{"compound": "monoclinic SrMnCl4", "space_group": "P2/m, monoclinic", "system": "spins up-up-down", "method": "rev-vdW-DF2", "mean NN distance [Å]": 2.611}